Computed values

According to PBEsol, Ta4Nb2N3 (space group C2/m) has a formation energy of -1.08 eV per atom.
According to PBE, La2FeAlO6 (space group R-3) (remark: not the ground state) has a calculated band gap of 0.68 eV.